The (11-20) surface of InAl3As3Sb (space group P3m1) (6.2 Å film) was studied in r2SCAN, where its surface energy equals 0.64 J/m2.
Be$_{3}$HgTe$_{2}$S$_{2}$ (space group Cmm2) was studied in r²SCAN+rVV10, where its formation energy per atom equals -0.55 eV atom⁻¹.
ErZn2 (space group Imma) was studied in PBEsol+U, where its magnetic moment equals 1.04 μ_B/atom.
Within HSE06, a neutral Ba monovacancy (10-fold site) in Ba$_{3}$InS$_{4}$Cl (space group I4/mcm) (simulation box of 36 atoms) (remark: doubtful: the k-mesh, or the interpolation on it, may be too coarse) is found to have a calculated maximum gap around the Fermi energy of 3.514 eV.
Within HSE06, TiFeP (space group P-62m) is found to have a mean density of states in a window of roughly ±0.2 eV centred on E$_{F}$ of 0.400 states/eV per atom.
NbFe$_{2}$Te$_{3}$ (space group P2$_{1}$/m) was studied in HSE06, where its mean density of states in a window of roughly ±0.4 eV centred on E$_{F}$ equals 0.184 states/eV per atom, its spin polarization near the Fermi level equals -41.23 % and its largest single-site spin moment (m$_{max}$) equals 3.147 μB.
Within SevenNet-l3i5 (machine-learned potential), Sc2SiGeO7 (space group Imma) is found to have a bulk modulus B$_{0}$ of 227 GPa.
Y$_{2}$C$_{3}$N$_{6}$ (space group C2/m) was studied in OFR2 (remark: doubtful), where its hole effective mass m$_{h}$* harmonically averaged over directions equals 1.464 mₑ.
A substitutional P impurity at the Te site in Rh$_{2}$BiTe$_{3}$ (space group P$\bar{3}$) (1 out of 18) was studied in HSE06, where its calculated gap between the highest occupied and lowest unoccupied levels equals 0.000 eV.
HfFeB$_{4}$ (space group Cmmm) was studied in HSE06 (remark: doubtful: it includes the strain energy of another functional's geometry), where its formation energy per atom equals -0.50 eV atom⁻¹.
Au$_{3}$VSe$_{4}$ (space group P$\bar{4}$3m) was studied in vdW-DF3-opt1, where its calculated maximum gap around the Fermi energy equals 0.477 eV and its calculated gap between the highest occupied and lowest unoccupied levels equals 0.477 eV.
Within r2SCAN, the (10-10) surface of Zr6PdSe2 (space group P-62m) (6.4 Å film) is found to have an average nearest-neighbor distance ⟨d$_{NN}$⟩ of 2.768 Å, a z$_{max}$ − z$_{min}$ of the slab's atomic positions of 4.793 Å and a shortest interatomic distance of 2.682 Å.
A 2D form of WMo$_{4}$S$_{10}$ (space group Cm) (1 monolayer) was studied in r²SCAN+D3(BJ), where its m$_{e}$* equals 0.42 mₑ.
Within MACE-MPA-0 (machine-learned potential), V$_{6}$CrGa (space group Pm$\bar{3}$) is found to have a formation energy per atom of -0.09 eV atom⁻¹.
Within PBEsol, a (001)-oriented Ba$_{2}$PdO$_{3}$ surface (space group Immm) (slab thickness = 19.8 Å) is found to have a work function Φ of 2.29 eV.
A neutral Pd monovacancy (site 2 of 3) in Pd$_{5}$Cu$_{3}$ (space group Cmmm) (simulation box of 32 atoms) was studied in PBEsol, where its mean density of states in a window of roughly ±0.4 eV centred on E$_{F}$ equals 0.941 states/eV per atom.
V6NiP (space group P3) was studied in HSE06, where its calculated band-gap energy equals 0.00 eV.
A neutral S interstitial in LaScNiS3 (space group P21/m) (24-atom cell, from the pure elements) was studied in mBEEF (remark: doubtful: it includes the strain energy of another functional's geometry), where its defect formation enthalpy ΔH$_{f}$ equals 0.63 eV.
The (001) surface of Ca2RhF8 (space group C2/m) (12.7 Å film) was studied in r²SCAN+D3(BJ), where its surface energy equals 0.61 J/m2.
Within HSE06, a (10$\bar{1}$0)-oriented ScRh$_{4}$Ga$_{3}$ surface (space group R$\bar{3}$m) (slab thickness = 3.7 Å) (remark: doubtful: it includes the strain energy of another functional's geometry) is found to have a surface energy of 1.97 J/m2.
Ta$_{5}$WC$_{6}$ (space group C2/m) was studied in MACE-MPA-0 (machine-learned potential), where its bulk modulus B$_{0}$ equals 388 GPa.
Within LDA, a substitutional Ga impurity at the B site in In$_{2}$AlBSb$_{4}$ (space group Pmm2) (1 out of 4) (remark: doubtful: it includes the strain energy of another functional's geometry) is found to have an energy of substitution of -2.07 eV.
Zr$_{3}$RuO (space group Cmcm) was studied in PBEsol, where its V/N equals 16.3 Å³/atom.
The (001) surface of SrAuP (space group P213) (9.8 Å film) was studied in HSE06, where its ionization potential equals 4.04 eV.
Neutral In on the Ta site in BaInTaO$_{5}$ (space group C2/c) (32-atom simulation cell, with respect to the elemental phases) was studied in LAK (remark: doubtful: it includes the strain energy of another functional's geometry), where its defect formation enthalpy ΔH$_{f}$ equals 9.47 eV.
RbSrCl₂Br (space group P4/mbm, tetragonal) was studied in PET-MAD-S 1.6 (machine-learned potential), where its V/N equals 35.6 Å³/atom.
a (100)-oriented CaCo$_{2}$Si$_{2}$N surface (space group I4/mmm) (slab thickness = 3.7 Å) was studied in HSE06 (remark: doubtful: it includes the strain energy of another functional's geometry), where its surface energy equals 1.42 J/m2.
Within vdW-DF-C09, Sc$_{4}$IrPt$_{2}$Zn (space group R$\bar{3}$m) is found to have a mean density of states in a window of roughly ±0.4 eV centred on E$_{F}$ of 0.601 states/eV per atom.
A (100) thin film of HfZrSn$_{2}$S$_{8}$ (ca. 12 Å thick) was studied in TASK, where its calculated band-gap energy equals 0.98 eV.
Within PBEsol, a (101)-oriented V$_{6}$Ga$_{2}$C surface (space group I4/mmm) (slab thickness = 8.8 Å) is found to have a mean density of states in a window of roughly ±0.2 eV centred on E$_{F}$ of 0.843 states/eV per atom.
Within PBEsol, Ti$_{3}$TaC$_{2}$N$_{2}$ (space group R$\bar{3}$m) is found to have a calculated band-gap energy of 0.00 eV.
a (001)-oriented CaBi$_{2}$O$_{4}$ surface (space group C2/m) (slab thickness = 12.2 Å) was studied in SevenNet-l3i5+D3(BJ) (machine-learned potential), where its surface energy equals 0.41 J/m2.